With r2SCAN ΔSCF, we obtain for an In atom (neighbours O at 2.07, 2.08, 2.19, 2.29, 2.31 and 2.34 Å; nearest metal Ga at 3.20 Å) in amorphous oxide with a metal composition of In:Ga:Zn = 2:2:1 (pristine, quenched model 1) (remark: not checked against measurements; a learned potential made the glass) a core-level In 3d binding-energy shift (relative to its element's mean in the defect-free film) of 0.15 eV. With ωB97M-V//ωB97X-D3(BJ), we obtain for the gas-phase dissociative ionization e⁻ + SbMe2(NHMe) → SbMe2⁺ + NHMe + 2 e⁻ (remark: not checked against measurements) a thermochemical threshold energy at 0 K of 9.95 eV. With HSE06 on r2SCAN geometries, we obtain for a Ga atom (neighbours O at 1.78, 1.81 and 1.83 Å; nearest metal Zn at 3.01 Å; 1.86 Å from the defect) at an O vacancy (charge +1; the missing O was bonded to 3 Ga; nearest metals Ga at 1.6 Å, Ga at 1.9 Å, Ga at 2.2 Å, Zn at 3.4 Å and Ga at 3.5 Å) in a-GaZnO (Ga:Zn = 2:1) (remark: not checked against measurements; a learned potential made the glass; this method's Ga and In couplings were 30 to 70% too small in two measured radicals; the isotropic part lacks core polarization; this form is never the stable one in HSE06) an isotropic ⁶⁹Ga hyperfine coupling of 236 MHz, a principal ⁶⁹Ga hyperfine value (smallest in size) of 206 MHz, a principal ⁶⁹Ga hyperfine value (middle in size) of 207 MHz and a principal ⁶⁹Ga hyperfine value (largest in size) of 297 MHz. With harmonic transition-state theory on optB88-vdW//rev-vdW-DF2, we obtain for the reaction TiCpCl3* → TiCpCl2* + Cl* on Al-terminated γ-TiAl(110) (remark: the same calculation in rev-vdW-DF2 missed its lab check on barriers; only an estimate, as no saddle converged) a log10 of the forward rate constant in s⁻¹ (200 °C) of 9.9, a log10 of the forward rate constant in s⁻¹ (300 °C) of 10.2, a log10 of the forward rate constant in s⁻¹ (400 °C) of 10.4, a log10 of the backward rate constant in s⁻¹ (300 °C, per site at unit coverages) of 4.6 and a log10 of the reaction probability per collision from the gas (300 °C) of 0.0. Calculations on one impact of a neutral 15 eV Ar atom on monolayer MoS2 (incident along the normal, aimed at a point 0.1 Å from the highest atom, which is S, on a line that passes 0.10 Å from S at the top and 1.73 Å from Mo 1.6 Å below the top, slab at 0 K, depths below the host's highest atom, negative above it) with r2SCAN molecular dynamics (remark: one trajectory, not a mean) yield a distance from the projectile to its nearest atom (at 94.8 fs) of 2.97 Å, a distance from the projectile to its nearest atom (at 124.6 fs) of 3.47 Å and a distance from the projectile to its nearest atom (at 150 fs) of 4.18 Å. Calculations on Ti5Si3 (P63/mcm, No. 193) (0.2 at% Ti above stoichiometry) with r2SCAN + transition-state theory with r2SCAN vibrations (remark: this method missed its lab check on diffusion in compounds; a lower path may exist; uses lower magnetic states in which it wasn't relaxed) yield a Arrhenius activation energy at 300 °C of the net-transport (not tracer) diffusivity of whole formula units (in the basal plane) of 4.85 eV, a log10 of the net-transport (not tracer) diffusivity of whole formula units in cm²/s at 100 °C (in the basal plane) of -65.1, a log10 of the net-transport (not tracer) diffusivity of whole formula units in cm²/s at 300 °C (in the basal plane) of -42.2, a log10 of the net-transport (not tracer) diffusivity of whole formula units in cm²/s at 400 °C (in the basal plane) of -35.9, a prefactor of the net-transport (not tracer) diffusivity of whole formula units (in the basal plane) of 3 cm²/s and an activation volume of the net-transport (not tracer) diffusivity of whole formula units (in the basal plane) of 0.23 atomic volumes. With ωB97X-D3(BJ), we obtain for gaseous GeCl3(OSiMe3)⁺ (doublet, cation of: trichloro(trimethylsiloxy)germane) a zero-point energy of 3.220 eV. Calculations on an O atom (bonded to 1 Ga and 2 Zn; to 1 Ga and 3 Zn without the defect; 2.76 Å from the defect) at interstitial H (charge -1; as a hydroxyl; nearest metals Ga at 2.4 Å, Zn at 2.5 Å, Zn at 2.5 Å, Zn at 2.6 Å and Zn at 3.0 Å) in a-GaZnO (Ga:Zn = 1:2) with LAK on r2SCAN geometries (remark: such values missed their lab check; a learned potential made the glass; it may ionize in a larger cell; metals trap two of the electrons, and in HSE06 such forms are almost never as stable as charge +1) yield a quadrupole coupling C_Q of ¹⁷O of 3.68 MHz. Calculations on an In atom (bonded to 5 O at 2.02 to 2.30 Å) in a-InGaO (In:Ga = 3:1) (pristine, quenched model 4) with r2SCAN with semicore states (remark: such values missed their lab check, which had only other elements; a learned potential made the glass) yield a quadrupole coupling C_Q of ¹¹⁵In of -277 MHz. Calculations on a fluorine dopant on a tellurium site (F_Te) in α-As2Te3 (C2/m, No. 12) (at the 4i position with 3 As nearest neighbours, average bond length 2.82 Å, with elemental reservoirs) with rev-vdW-DF2 with HSE06 band edges (remark: not checked against measurements) yield a formation energy with Fermi level in mid gap of -2.06 eV and a most stable charge with Fermi level in mid gap of 1 e. Calculations on IrCuB (Fdd2) (r2SCAN structure, axes c < a < b) with r2SCAN yield a ballistic conductance per area (across the (111) plane) of 0.206 ×10¹⁵ S/m². With RPBE, we obtain for the Σ51 (117)[1-10] symmetric tilt grain boundary in bcc Mo (remark: not checked against measurements) a work of separation of 4.08 J/m².